## uncovered (0001) face of ruthenium, surface Ru atom (bonded to H and 9 Ru, and to C and Hf of the adsorbate; 0.1 Å above the adsorbate-free surface's top heavy atom) beside reacted Hf(MeCp)2Me(OMe) (split into C13H17HfO (on Ru) and CH3 (on Ru)), 0.63 nm⁻² coverage
PBEsol ΔSCF on r2SCAN+rVV10 geometries results
remark: its lab check passed, but had no case like this; other products may be lower
ruthenium 3d5/2 electron binding energy below the Fermi level after calibration against a single experimental peak: 279.75 eV
ΔBE(Ru 3d5/2) vs. the substrate peak: -0.25 eV

## bare RuAl(110) surface, surface Ru atom (bonded to 6 Al and 4 Ru, and to N of the adsorbate; level with the adsorbate-free surface's top heavy atom; one of 2 alike) beside intact adsorbed NH, 1.00 nm⁻² coverage
RPBE ΔSCF on r2SCAN+rVV10 geometries results
remark: its lab check passed, but had no case like this; its calibration, in a metal, may not carry over
ruthenium 3d5/2 electron binding energy below the Fermi level after calibration against a single experimental peak: 279.05 eV